Simulation summary

At the Stillinger-Weber (force field) level, 2H-zinc monosulfide ((11-20) biaxial strain, ε = -3%) shows a lowest ω<sub>opt</sub>(Γ) (< 0 if imaginary) of 111.2 cm-1.

At the EV93 level, Y2O2Te in I4/mmm (+1% biaxial strain in the (110) plane) (remark: doubtful) shows an average electron effective mass of 1.66 m₀.